DFT results

Within DFT-HSE06, a two-dimensional crystal of PbAt2 is found to have a computed bandgap energy of 2.69 eV.

Within DFT-HSE06, Ta2NbMo3 (space group R-3m, #166) is found to have a computed bandgap energy of 0.00 eV.